First-principles data

With DFT-HSE06, we obtain for Ca1 Pt1 Sn1 [#62] (DFT-r2SCAN optimised structure, b_0 < a_0 < c_0) a ballistic conductance per unit area across the (001) plane of 0.375 ×10¹⁵ S/m², a ballistic conductance per unit area across the (100) plane of 0.261 ×10¹⁵ S/m², a ballistic conductance per unit area across the (010) plane of 0.397 ×10¹⁵ S/m², a ballistic conductance per unit area across the (110) plane of 0.363 ×10¹⁵ S/m², a ballistic conductance per unit area across the (101) plane of 0.344 ×10¹⁵ S/m² and a ballistic conductance per unit area across the (011) plane of 0.412 ×10¹⁵ S/m².

With rev-vdW-DF2//r2SCAN+rVV10, we obtain for the etch step (*N)2(*NH)Si(CF3) + HF(g) → (*N)2SiF(CF3) + *NH2 (HF breaking the Si-N back bond (to *NH)) on β-Si3N4(0001) with 6.0 NH2 and 6.0 NH per nm² (1.50 nm² cell) (remark: r2SCAN+rVV10 missed its lab check on barriers; a higher saddle may lie on the way) an E(TS) − E(adsorbed reactants) of 1.91 eV, a transition-state energy relative to the separated reactants of 1.27 eV and a reverse energy barrier ΔE‡ relative to an intermediate of 0.42 eV.

Calculations on an O atom (bonded to 1 In and 2 Ga at 1.78 to 2.11 Å) in amorphous In-Ga oxide (In:Ga = 1:1) (defect-free, quenched sample 3) with r2SCAN with semicore states (remark: such values missed their lab check; a learned potential made the glass) yield a C_Q(¹⁷O) of 3.91 MHz.

Calculations on an O atom (bonded to 2 In and 1 Ga; 3.20 Å from the defect) at an O vacancy holding one H (charge +1; as H on metal; the missing O was bonded to 2 In, 1 Ga and 1 Zn; nearest metals In at 2.0 Å, Zn at 2.2 Å, In at 2.8 Å, Ga at 3.3 Å and Ga at 3.5 Å) in a-InGaZnO4 model prepared by cooling at 270 K/ps with LAK on r2SCAN geometries (remark: such values missed their lab check; a learned potential made the glass; includes a lasting rearrangement of the glass) yield a C_Q(¹⁷O) of 5.22 MHz.

Calculations on the W interstitial (W_i) in monoclinic hafnium oxide [#14] with DFT-HSE06 yield a W–O nearest-neighbour bond length for charge 0 of 2.10 angstrom.

Calculations on Mo(CO) adsorbed on Mo(111) with rev-vdW-DF2 (remark: this method missed its lab check) yield an energy of formation from Mo(s), CH4(g), H2O(g) and H2(g) of 1.19 eV.

With harmonic transition-state theory on r2SCAN+rVV10//rev-vdW-DF2, we obtain for CH3NCH2* -> CH2NCH2* + H* on δ-Ni2Si(100) with Ni termination, in the b < a < c setting (remark: the same calculation in rev-vdW-DF2 missed its lab check on barriers) a log10 k_f(200 °C) in s⁻¹ of 6.4, a log10 k_f(300 °C) in s⁻¹ of 7.3, a log10 k_f(400 °C) in s⁻¹ of 7.9, a log10 of the reverse rate constant in s⁻¹ at 300 °C, per site at unit coverages of 9.8 and a common logarithm of the reaction probability per molecule striking the surface from the gas at 300 °C of 0.0.

Calculations on the reaction AlEt3 → C6H14Al* + H* (by C-H scission; AlEt3 = triethylaluminium) on W (110), bare (surface cell area 1.13 nm²) with rev-vdW-DF2//r2SCAN+rVV10 (remark: r2SCAN+rVV10 missed its lab check on barriers; a lower path may exist; a lower, reacted state exists) yield an E_TS − E_IS, with the adsorbed state as initial state (IS) of 0.34 eV.